DFT results

rhombohedral Ga2 Nb1 S2 (R3m, #160); LDA; magnetic moment 0.00 μB/atom
tetragonal Pd2 Si2 Th1 (I4/mmm, #139); r²SCAN; magnetic moment 0.00 μB/atom
antiperovskite Mn3AgN; r²SCAN; magnetic moment 2.19 μB/atom
Cs3Mn2GeCl9 (P-3m1); r²SCAN+rVV10; magnetic moment 0.00 μB/atom
hexagonal N2 Ta1 Y1 (P63/mmc, #194); r²SCAN; magnetic moment 0.00 μB/atom
cubic I1 In1 (Fm-3m, #225); r²SCAN+rVV10; magnetic moment 0.00 μB/atom
rock-salt SnTe (Fm-3m); vdW-DF-cx; magnetic moment 0.00 μB/atom
tetragonal As1 Sr2 (I4/mmm, #139); r²SCAN; magnetic moment 0.00 μB/atom
trigonal Be1 I1 Y1 (P-3m1, #164); PBE; magnetic moment 0.07 μB/atom
Sr2SnTe3 (Imm2); r²SCAN; magnetic moment 0.00 μB/atom
rhombohedral B4 N1 Ti3 (R-3m, #166); r²SCAN; magnetic moment 0.00 μB/atom
tetragonal N2 Sr1 Zr1 (P4/nmm, #129); r²SCAN+rVV10; magnetic moment 0.00 μB/atom
ScHfGaGe3 (Amm2); r²SCAN; magnetic moment 0.00 μB/atom
trigonal Ca1 F6 Na1 Sc1 (P3, #143); HSE06; magnetic moment 0.00 μB/atom
rhombohedral B2 O6 Sn1 Zr1 (R-3, #148); r²SCAN; magnetic moment 0.00 μB/atom
tetragonal Li1 Na1 S2 Zn1 (I-4m2, #119); r²SCAN; magnetic moment 0.00 μB/atom
Li3VS4 (I-42m); r²SCAN+rVV10; magnetic moment 0.00 μB/atom
tetragonal Ag2 Cs1 Sb2 (I4/mmm, #139); r²SCAN; magnetic moment 0.00 μB/atom
hexagonal Ag1 As2 Ba2 Li1 (P-6m2, #187); r²SCAN+rVV10; magnetic moment 0.00 μB/atom
trigonal Li7 Pb2 (P-3m1, #164); r²SCAN; magnetic moment 0.00 μB/atom
tetragonal Br1 Se2 Tl5 (I4/mcm, #140); r²SCAN+rVV10; magnetic moment 0.00 μB/atom
BaMo2P2 (I4/mmm); r²SCAN; magnetic moment 0.00 μB/atom
orthorhombic Al3 Pt5 (Pbam, #55); r²SCAN; magnetic moment 0.00 μB/atom
cubic Ge2 S5 Sr1 (Fd-3m, #227); r²SCAN+rVV10; magnetic moment 0.00 μB/atom
tetragonal Ba2 N4 Nb5 O5 (P4/mmm, #123); r²SCAN; magnetic moment 0.00 μB/atom
rhombohedral H1 O4 Se1 Tl3 (R3m, #160); r²SCAN; magnetic moment 0.00 μB/atom
Cu2Al3 (P-3m1); r²SCAN+rVV10; magnetic moment 0.00 μB/atom
orthorhombic F1 In1 (Cmcm, #63); r²SCAN+rVV10; magnetic moment 0.00 μB/atom
monoclinic Ge2 Se1 Te1 (P21/m, #11); r²SCAN+rVV10; magnetic moment 0.00 μB/atom
BIBO (BiB3O6); HSE06; magnetic moment 0.00 μB/atom
monoclinic In1 Na1 Te3 Zn1 (P21, #4); r²SCAN; magnetic moment 0.00 μB/atom
orthorhombic Nd2 O5 Se2 Ti2 (Cmmm, #65); r²SCAN (remark: 4f moments left out); magnetic moment 0.00 μB/atom